According to DFT-r2SCAN, Ti8ON3 in Immm has a relative mass increase Δm/m0 for the first Cu uptake step of 9.6 %.
At the DFT-r2SCAN level, TaBaO3 in Pm-3m shows a relative mass increase Δm/m0 for the first Cu uptake step of 4.3 %.
According to DFT-r2SCAN, ZrSc8N6 in C2/m has a relative mass increase Δm/m0 for the first Cu uptake step of 4.0 %.
At the DFT-r2SCAN level, Y8CN3 in R-3m shows a relative mass increase Δm/m0 for the first Cu uptake step of 24.9 %.